Simulation summary

(221) monoclinic Cu<sub>2</sub>ZnSiTeSe<sub>3</sub> surface (Cm, monoclinic)
functional: r²SCAN+rVV10
surface energy: 0.56 J/m2

(100) cubic Ti<sub>6</sub>IrGa surface (Pm-3, cubic)
functional: DFT-LDA
surface energy: 2.25 J/m2

(112) orthorhombic LaIrIn<sub>2</sub> surface (Pbcm, orthorhombic)
functional: r²SCAN
surface energy: 0.90 J/m2

(211) tetragonal Fe<sub>11</sub>Co<sub>5</sub> surface (P4/mmm, tetragonal)
functional: r²SCAN
surface energy: 2.85 J/m2